Relaxed structures from a DFT study of interstitial Pt at the perfect 60° dislocation in Si (Fd-3m)

They can include metastable forms and reference structures, such as a clean host or a free molecule. Learned potentials proposed many of the starting structures, and made any amorphous part.

The defect in the dipole's cell (PtSi576), relaxed in r2SCAN:
577
Lattice="18.2425 -18.9558 -1.0481 21.6862 18.9558 0.6063 0 0 15.3992" pbc="T T T"
Si 23.819 -0.401 -0.192
Si 25.97 0.436 -0.204
Si 17.613 -2.759 -0.06
Si 19.836 -16.2 0.013
Si 22.118 -15.402 0.024
Si 15.466 -3.596 0.007
Si 22.054 -3.563 -0.019
Si 24.245 -2.742 0.011
Si 15.493 -15.428 0.067
Si 15.64 -13.078 0.135
Si 22.277 -13.034 0.072
Si 24.549 -12.27 0.113
Si 17.845 -12.25 0.089
Si 17.886 -9.891 0.107
Si 24.589 -9.876 0.109
Si 20.095 -9.087 0.083
Si 13.494 -6.833 0.145
Si 20.036 -6.725 0.052
Si 26.828 -6.652 0.122
Si 15.634 -5.949 0.087
Si 22.244 -5.927 0.051
Si 29.069 -3.337 0.142
Si 11.293 -3.181 0.141
Si 13.537 -9.151 0.175
Si 26.844 -9.074 0.168
Si 29.085 -5.774 0.199
Si 11.338 -9.881 0.342
Si 10.892 -0.933 0.329
Si 31.541 -2.634 0.363
Si 9.124 -6.145 0.48
Si 38.822 -0.421 0.521
Si 32.263 -0.332 0.458
Si 34.532 0.407 0.518
Si 6.911 -6.79 0.602
Si 9.139 -3.859 0.586
Si 34.96 2.741 0.731
Si 4.992 -2.748 0.755
Si 30.803 3.842 0.897
Si 33.027 6.77 0.88
Si 5.441 -0.412 0.969
Si 7.714 0.311 1.037
Si 1.167 0.412 0.979
Si 30.812 6.127 1.001
Si 29.08 0.853 1.107
Si 8.404 2.622 1.133
Si 28.597 9.859 1.137
Si 28.659 3.108 1.301
Si 10.843 3.296 1.341
Si 10.842 5.75 1.296
Si 26.45 6.786 1.318
Si 13.087 9.071 1.315
Si 26.404 9.111 1.297
Si 24.304 13.061 1.349
Si 17.674 5.917 1.433
Si 24.298 5.929 1.388
Si 13.094 6.643 1.359
Si 19.887 6.712 1.43
Si 19.836 9.075 1.402
Si 15.344 9.871 1.378
Si 22.048 9.876 1.375
Si 22.097 12.235 1.397
Si 15.392 12.266 1.379
Si 17.671 13.028 1.419
Si 24.461 15.414 1.42
Si 15.619 2.73 1.494
Si 22.306 2.749 1.537
Si 17.826 3.551 1.513
Si 24.46 3.576 1.466
Si 17.872 15.395 1.492
Si 20.148 16.191 1.491
Si 13.969 -0.455 1.674
Si 20.533 -0.41 1.723
Si 27.194 -0.309 1.739
Si 16.107 0.392 1.662
Si 22.714 0.408 1.727
Si 18.766 -15.399 1.947
Si 18.729 -3.569 1.886
Si 25.523 -3.503 1.94
Si 14.365 -2.806 1.925
Si 20.906 -2.76 1.88
Si 16.53 -16.236 1.971
Si 18.931 -13.039 2.003
Si 21.169 -12.238 1.998
Si 21.215 -9.871 2.007
Si 16.79 -9.099 2.037
Si 23.452 -9.081 2.023
Si 16.729 -6.745 2.013
Si 23.408 -6.702 1.986
Si 18.911 -5.929 1.969
Si 25.642 -5.886 2.024
Si 12.356 -3.909 2.045
Si 27.773 -2.624 2.001
Si 14.577 -12.263 2.068
Si 14.608 -9.926 2.096
Si 27.972 -9.918 2.112
Si 30.229 -6.623 2.144
Si 12.43 -6.191 2.122
Si 10.234 -9.165 2.305
Si 32.518 -5.875 2.253
Si 32.638 -3.489 2.299
Si 31.188 0.703 2.266
Si 10.225 -6.865 2.366
Si 34.994 -2.757 2.359
Si 35.517 -0.428 2.442
Si 8.123 -2.952 2.546
Si 37.786 0.383 2.459
Si 5.864 -5.968 2.55
Si 5.938 -3.641 2.648
Si 33.96 3.614 2.672
Si 10.846 -0.899 2.774
Si 31.756 2.932 2.763
Si 34.057 5.944 2.776
Si 2.205 -0.401 2.903
Si 4.49 0.404 2.94
Si 8.569 -0.671 2.957
Si 4.962 2.742 2.996
Si 29.719 6.824 2.974
Si 29.696 9.127 3.035
Si 7.305 3.466 3.061
Si 7.422 5.858 3.094
Si 27.562 6.017 3.226
Si 9.709 6.603 3.198
Si 11.962 9.903 3.226
Si 25.314 9.918 3.218
Si 12.148 2.629 3.321
Si 27.663 3.684 3.341
Si 14.284 5.883 3.306
Si 16.519 6.698 3.346
Si 23.192 6.723 3.313
Si 16.481 9.078 3.313
Si 23.138 9.078 3.292
Si 18.721 9.862 3.329
Si 18.774 12.23 3.342
Si 25.347 12.247 3.256
Si 21.017 13.028 3.335
Si 25.562 2.791 3.406
Si 14.394 3.5 3.383
Si 21.172 3.561 3.442
Si 21.006 5.918 3.36
Si 21.207 15.387 3.403
Si 23.447 16.216 3.379
Si 12.685 0.309 3.502
Si 18.988 2.753 3.459
Si 17.214 -0.42 3.627
Si 19.378 0.406 3.618
Si 23.926 -0.392 3.672
Si 26.098 0.484 3.668
Si 22.092 -3.555 3.813
Si 17.61 -2.765 3.796
Si 24.309 -2.741 3.833
Si 19.83 -16.198 3.861
Si 15.472 -15.431 3.902
Si 22.111 -15.395 3.872
Si 22.274 -13.029 3.92
Si 17.842 -12.252 3.936
Si 20.096 -9.085 3.93
Si 20.04 -6.72 3.897
Si 15.632 -5.956 3.942
Si 22.252 -5.922 3.897
Si 15.469 -3.602 3.853
Si 11.217 -2.999 3.855
Si 15.632 -13.077 3.973
Si 24.547 -12.265 3.959
Si 17.885 -9.892 3.955
Si 24.59 -9.873 3.957
Si 26.845 -9.073 4.017
Si 13.506 -6.874 4.049
Si 26.832 -6.648 3.971
Si 29.084 -5.761 4.035
Si 29.073 -3.312 3.985
Si 13.54 -9.184 4.054
Si 11.335 -9.907 4.197
Si 31.503 -2.639 4.208
Si 32.07 -0.307 4.213
Si 9.133 -6.098 4.318
Si 34.415 0.41 4.328
Si 6.921 -6.76 4.444
Si 9.133 -3.799 4.411
Si 38.817 -0.431 4.37
Si 5.021 -2.752 4.624
Si 34.93 2.735 4.562
Si 33.015 6.741 4.737
Si 1.145 0.416 4.819
Si 30.805 3.779 4.77
Si 5.548 -0.426 4.859
Si 30.802 6.078 4.861
Si 7.888 0.289 4.976
Si 8.439 2.626 4.994
Si 28.599 9.887 4.982
Si 26.434 6.835 5.118
Si 26.399 9.149 5.12
Si 10.859 3.302 5.201
Si 10.848 5.752 5.151
Si 24.298 5.939 5.233
Si 13.098 6.64 5.213
Si 13.088 9.065 5.17
Si 15.343 9.867 5.231
Si 22.05 9.874 5.226
Si 22.099 12.235 5.25
Si 15.39 12.26 5.235
Si 24.312 13.053 5.209
Si 15.608 2.73 5.341
Si 28.722 2.962 5.313
Si 24.449 3.586 5.318
Si 17.671 5.915 5.286
Si 19.886 6.709 5.283
Si 19.836 9.074 5.255
Si 17.665 13.02 5.27
Si 17.834 15.386 5.327
Si 24.483 15.409 5.286
Si 20.121 16.185 5.331
Si 22.3 2.755 5.377
Si 17.822 3.547 5.364
Si 13.837 -0.499 5.496
Si 20.542 -0.411 5.55
Si 16.003 0.381 5.495
Si 22.707 0.412 5.537
Si 18.738 -3.572 5.727
Si 20.915 -2.76 5.707
Si 27.249 -0.32 5.671
Si 16.515 -16.233 5.811
Si 18.757 -15.403 5.794
Si 21.166 -12.241 5.848
Si 23.406 -6.705 5.835
Si 18.919 -5.93 5.817
Si 12.284 -3.74 5.81
Si 25.521 -3.508 5.791
Si 14.366 -2.809 5.765
Si 18.927 -13.042 5.852
Si 14.595 -12.276 5.923
Si 21.213 -9.873 5.856
Si 16.796 -9.096 5.887
Si 23.451 -9.085 5.873
Si 16.737 -6.742 5.862
Si 12.382 -6.064 5.938
Si 25.64 -5.89 5.874
Si 27.772 -2.64 5.855
Si 14.626 -9.951 5.955
Si 27.973 -9.912 5.962
Si 30.223 -6.608 5.99
Si 10.237 -9.146 6.144
Si 32.512 -5.862 6.102
Si 10.217 -6.843 6.205
Si 32.628 -3.471 6.152
Si 34.982 -2.751 6.205
Si 31.381 0.656 6.227
Si 35.471 -0.416 6.251
Si 37.762 0.385 6.288
Si 5.882 -5.963 6.407
Si 8.187 -2.952 6.421
Si 29.102 0.867 6.415
Si 5.986 -3.633 6.514
Si 34.007 3.624 6.535
Si 31.82 2.938 6.635
Si 34.075 5.949 6.63
Si 2.186 -0.399 6.726
Si 4.451 0.415 6.745
Si 4.96 2.747 6.835
Si 29.708 6.846 6.811
Si 8.773 -0.728 6.916
Si 7.305 3.481 6.9
Si 7.421 5.868 6.938
Si 29.699 9.146 6.874
Si 9.709 6.61 7.046
Si 27.579 3.875 7.121
Si 27.506 6.159 7.052
Si 23.143 9.081 7.143
Si 11.961 9.912 7.074
Si 25.331 9.897 7.081
Si 25.365 12.236 7.113
Si 12.151 2.597 7.181
Si 25.556 2.795 7.245
Si 14.391 3.488 7.238
Si 14.282 5.874 7.16
Si 21.014 5.916 7.211
Si 16.515 6.696 7.199
Si 23.2 6.728 7.163
Si 16.476 9.078 7.167
Si 18.717 9.862 7.179
Si 18.767 12.23 7.193
Si 21.01 13.025 7.183
Si 21.184 15.385 7.244
Si 23.424 16.219 7.215
Si 18.991 2.751 7.308
Si 21.177 3.556 7.293
Si 17.211 -0.416 7.441
Si 12.75 0.282 7.426
Si 19.387 0.403 7.446
Si 23.809 -0.398 7.505
Si 25.951 0.448 7.49
Si 22.062 -3.563 7.65
Si 17.612 -2.759 7.635
Si 19.835 -16.201 7.706
Si 22.118 -15.401 7.72
Si 20.036 -6.725 7.748
Si 22.244 -5.927 7.745
Si 15.466 -3.596 7.705
Si 24.256 -2.74 7.655
Si 15.493 -15.43 7.765
Si 15.64 -13.08 7.833
Si 22.277 -13.033 7.77
Si 17.844 -12.25 7.787
Si 24.55 -12.269 7.811
Si 17.886 -9.891 7.805
Si 24.59 -9.874 7.808
Si 20.095 -9.087 7.78
Si 13.494 -6.833 7.844
Si 26.831 -6.647 7.821
Si 15.634 -5.949 7.786
Si 29.065 -3.301 7.84
Si 11.295 -3.181 7.843
Si 13.537 -9.151 7.873
Si 26.846 -9.072 7.867
Si 29.084 -5.753 7.888
Si 11.338 -9.881 8.04
Si 10.893 -0.932 8.031
Si 31.517 -2.616 8.078
Si 9.125 -6.144 8.181
Si 38.822 -0.425 8.204
Si 32.242 -0.314 8.151
Si 34.521 0.402 8.221
Si 6.912 -6.789 8.303
Si 9.141 -3.858 8.288
Si 34.96 2.738 8.427
Si 4.993 -2.749 8.455
Si 30.799 3.842 8.592
Si 33.024 6.77 8.577
Si 5.442 -0.413 8.668
Si 7.715 0.311 8.737
Si 1.167 0.411 8.667
Si 30.809 6.127 8.696
Si 8.404 2.621 8.833
Si 28.597 9.861 8.839
Si 29.059 0.884 8.871
Si 28.648 3.138 9.022
Si 10.843 3.295 9.042
Si 10.842 5.75 8.997
Si 26.441 6.804 9.03
Si 13.086 9.068 9.018
Si 26.4 9.124 9.005
Si 24.305 13.059 9.047
Si 17.675 5.917 9.133
Si 24.294 5.936 9.089
Si 13.095 6.641 9.06
Si 19.888 6.711 9.129
Si 19.836 9.075 9.102
Si 15.339 9.879 9.084
Si 22.049 9.875 9.075
Si 22.097 12.235 9.096
Si 15.38 12.28 9.091
Si 17.661 13.03 9.121
Si 24.462 15.412 9.118
Si 15.62 2.728 9.194
Si 22.302 2.75 9.235
Si 17.827 3.551 9.212
Si 24.453 3.585 9.164
Si 17.827 15.399 9.18
Si 20.121 16.191 9.181
Si 13.971 -0.455 9.374
Si 20.522 -0.411 9.418
Si 27.158 -0.293 9.435
Si 16.109 0.391 9.361
Si 22.697 0.407 9.42
Si 18.773 -15.399 9.642
Si 18.736 -3.568 9.577
Si 25.444 -3.513 9.602
Si 14.368 -2.807 9.626
Si 20.915 -2.76 9.561
Si 27.647 -2.627 9.629
Si 16.541 -16.233 9.665
Si 18.934 -13.038 9.7
Si 21.17 -12.239 9.695
Si 21.213 -9.873 9.705
Si 16.793 -9.096 9.736
Si 23.448 -9.085 9.722
Si 16.73 -6.744 9.711
Si 23.399 -6.708 9.683
Si 18.912 -5.928 9.666
Si 25.628 -5.89 9.716
Si 12.359 -3.91 9.746
Si 14.581 -12.258 9.766
Si 14.61 -9.923 9.794
Si 27.971 -9.914 9.813
Si 30.224 -6.612 9.837
Si 12.431 -6.192 9.822
Si 10.234 -9.166 10.004
Si 32.505 -5.846 9.967
Si 32.601 -3.447 10.034
Si 31.204 0.713 9.985
Si 10.226 -6.866 10.066
Si 34.979 -2.747 10.068
Si 35.551 -0.423 10.126
Si 37.809 0.381 10.146
Si 8.123 -2.952 10.247
Si 5.864 -5.967 10.251
Si 5.938 -3.64 10.348
Si 33.975 3.623 10.369
Si 10.847 -0.899 10.476
Si 31.771 2.944 10.453
Si 34.061 5.95 10.471
Si 2.201 -0.401 10.597
Si 4.487 0.404 10.636
Si 8.569 -0.67 10.658
Si 4.96 2.743 10.694
Si 29.718 6.82 10.674
Si 29.697 9.123 10.735
Si 7.304 3.467 10.76
Si 7.421 5.859 10.793
Si 27.555 6.031 10.936
Si 9.709 6.605 10.898
Si 11.96 9.91 10.922
Si 25.311 9.925 10.924
Si 12.149 2.628 11.022
Si 14.285 5.883 11.006
Si 16.52 6.698 11.045
Si 23.19 6.725 11.015
Si 16.481 9.079 11.013
Si 23.137 9.079 10.994
Si 18.721 9.864 11.027
Si 18.773 12.233 11.039
Si 25.346 12.253 10.959
Si 21.015 13.029 11.032
Si 25.552 2.8 11.104
Si 14.395 3.499 11.083
Si 21.17 3.56 11.142
Si 27.653 3.701 11.05
Si 21.005 5.918 11.061
Si 21.197 15.39 11.091
Si 23.44 16.217 11.071
Si 12.687 0.308 11.202
Si 18.987 2.751 11.159
Si 17.214 -0.422 11.328
Si 19.377 0.403 11.319
Si 23.892 -0.392 11.369
Si 26.054 0.488 11.351
Si 22.074 -3.555 11.51
Si 17.621 -2.766 11.494
Si 24.278 -2.74 11.527
Si 19.833 -16.197 11.56
Si 15.519 -15.393 11.601
Si 22.112 -15.394 11.571
Si 22.274 -13.028 11.62
Si 17.857 -12.237 11.635
Si 20.1 -9.081 11.629
Si 20.04 -6.718 11.596
Si 15.633 -5.957 11.641
Si 22.25 -5.922 11.596
Si 15.477 -3.602 11.551
Si 28.711 -3.369 11.643
Si 11.218 -3 11.556
Si 15.653 -13.05 11.672
Si 24.546 -12.265 11.658
Si 17.892 -9.881 11.654
Si 24.586 -9.873 11.657
Si 26.839 -9.07 11.716
Si 13.506 -6.876 11.749
Si 26.82 -6.644 11.669
Si 29.076 -5.763 11.728
Si 13.54 -9.187 11.753
Si 11.334 -9.911 11.896
Si 32.266 -0.176 11.912
Si 9.134 -6.099 12.018
Si 31.722 -2.442 12.02
Si 34.553 0.504 12.019
Si 6.921 -6.761 12.144
Si 9.133 -3.8 12.111
Si 38.825 -0.429 12.068
Si 5.018 -2.75 12.321
Si 34.993 2.802 12.261
Si 33.015 6.735 12.435
Si 1.15 0.418 12.517
Si 30.812 3.766 12.466
Si 5.543 -0.424 12.558
Si 30.8 6.069 12.561
Pt 29.655 -1.484 12.686
Si 7.885 0.29 12.675
Si 8.437 2.628 12.693
Si 28.6 9.885 12.682
Si 26.431 6.84 12.825
Si 26.397 9.154 12.825
Si 10.858 3.303 12.9
Si 10.848 5.754 12.85
Si 24.296 5.939 12.935
Si 13.098 6.644 12.911
Si 13.088 9.07 12.867
Si 15.344 9.871 12.929
Si 22.049 9.876 12.927
Si 22.099 12.237 12.948
Si 15.391 12.266 12.931
Si 24.31 13.058 12.91
Si 15.608 2.729 13.042
Si 28.737 2.91 12.98
Si 24.444 3.584 13.02
Si 17.671 5.913 12.984
Si 19.885 6.709 12.983
Si 19.836 9.074 12.953
Si 17.668 13.024 12.968
Si 17.845 15.389 13.022
Si 24.477 15.414 12.982
Si 20.128 16.188 13.026
Si 22.295 2.755 13.079
Si 17.823 3.545 13.064
Si 13.839 -0.501 13.197
Si 16.004 0.379 13.197
Si 22.701 0.412 13.245
Si 20.538 -0.412 13.256
Si 27.19 -0.363 13.319
Si 18.742 -3.571 13.433
Si 20.92 -2.76 13.42
Si 16.526 -16.226 13.515
Si 18.765 -15.402 13.498
Si 21.167 -12.243 13.549
Si 23.396 -6.714 13.537
Si 18.921 -5.929 13.518
Si 12.286 -3.741 13.509
Si 25.415 -3.521 13.524
Si 14.37 -2.81 13.463
Si 18.93 -13.041 13.553
Si 14.601 -12.271 13.623
Si 21.209 -9.876 13.557
Si 16.799 -9.093 13.587
Si 23.445 -9.091 13.575
Si 16.739 -6.74 13.563
Si 12.382 -6.067 13.638
Si 25.625 -5.898 13.578
Si 27.649 -2.721 13.623
Si 14.628 -9.947 13.656
Si 27.974 -9.906 13.659
Si 30.23 -6.59 13.689
Si 10.237 -9.15 13.844
Si 32.528 -5.847 13.797
Si 10.217 -6.847 13.904
Si 32.735 -3.458 13.887
Si 35.052 -2.743 13.925
Si 31.461 0.656 13.923
Si 35.51 -0.4 13.956
Si 37.787 0.391 13.996
Si 29.138 0.772 14.035
Si 5.881 -5.962 14.106
Si 8.184 -2.951 14.119
Si 5.982 -3.631 14.212
Si 34.02 3.633 14.235
Si 31.828 2.952 14.344
Si 34.079 5.956 14.331
Si 2.181 -0.396 14.43
Si 4.447 0.417 14.447
Si 4.959 2.749 14.536
Si 29.711 6.838 14.511
Si 8.771 -0.727 14.615
Si 7.304 3.483 14.6
Si 7.421 5.87 14.638
Si 29.699 9.14 14.574
Si 27.517 6.127 14.738
Si 9.71 6.614 14.745
Si 27.595 3.833 14.795
Si 23.142 9.081 14.844
Si 11.964 9.924 14.768
Si 25.329 9.9 14.783
Si 25.364 12.239 14.814
Si 12.151 2.597 14.88
Si 25.559 2.782 14.942
Si 14.39 3.489 14.936
Si 14.281 5.875 14.858
Si 21.013 5.916 14.912
Si 16.515 6.693 14.896
Si 23.199 6.727 14.865
Si 16.478 9.074 14.861
Si 18.718 9.861 14.877
Si 18.771 12.229 14.89
Si 21.012 13.026 14.883
Si 21.189 15.387 14.942
Si 23.426 16.222 14.915
Si 18.991 2.751 15.009
Si 21.176 3.556 14.996
Si 17.212 -0.417 15.145
Si 12.749 0.282 15.125
Si 19.388 0.403 15.152
